HSE run on K4AgCl6 [P4/mnc] finished: computed electronic band gap = 1.17 eV
r²SCAN run on LiSc2Mg5 [I4/mmm] finished: partial DOS of Sc 3d states at EF per eV and Sc atom = 1.58
r²SCAN+rVV10 run on PtO2 [R-3m] finished: 5d-projected electron count per Pt site in the occupied bands = 7.6, Pt 5d-band center vs. VBM (occupied states) = -3.77 eV, 2p-projected electron count per O site in the occupied bands = 4.8, O 2p-band center vs. VBM (occupied states) = -4.33 eV
r²SCAN+rVV10 run on La6Ge2Te3Se [C2/m] finished: principal component of the electric field gradient at the germanium site = 0.83 ×10²¹ V/m², asymmetry parameter η of the Ge EFG tensor = 0.79, magnitude of e²qQ/h at the Ge site = 3.95 MHz, frequency of the uppermost Ge NQR line = 0.624 MHz, principal component of the electric field gradient at the selenium site = -1.40 ×10²¹ V/m², asymmetry parameter η of the Se EFG tensor = 0.07
r²SCAN run on Ca2GaSbO6 [P2_1/c] finished: K/μ = 1.93, speed of sound (longitudinal) = 7.44 km s⁻¹, S-wave velocity VS = 4.12 km s⁻¹, average speed of sound = 4.59 km s⁻¹, Debye characteristic temperature = 606 K, lower limit of lattice thermal conductivity = 1.7 W/(m·K)
r²SCAN run on Sr2Pt4AgGe3 [P-4m2] finished: D(EF) = 0.45 per eV per atom
r²SCAN run on Ca2IrZn3Ga4 [P-4m2] finished: electronic density of states N(EF) with SO coupling = 0.37 per eV per atom
r²SCAN run on Ca3Ga3Ge2 [Cmcm] finished: maximum ρλ over the transport axes = 63.6 ×10⁻¹⁶ Ω m²
r²SCAN run on Y2MgCu9 [R-3m] finished: interband imaginary permittivity ε″ at 0.5 eV = 118, interband imaginary permittivity ε″ at 0.75 eV = 92, interband imaginary permittivity ε″ at 1 eV = 49, interband imaginary permittivity ε″ at 1.25 eV = 32, interband imaginary permittivity ε″ at 1.5 eV = 22, interband imaginary permittivity ε″ at 2 eV = 15
r²SCAN+U run on CrTiNbO6 [P42nm] finished: asymptotic Curie temperature = -18 K
r²SCAN run on 3R-LiTiS2 [R-3m] finished: D(EF) = 0.24 per eV per atom
r²SCAN run on La3RuSn [Pm] finished: nearest-neighbour La–Ru distance = 2.37 Å, minimum Ru–Ru interatomic distance = 2.58 Å, nearest-neighbour La–Sn distance = 3.22 Å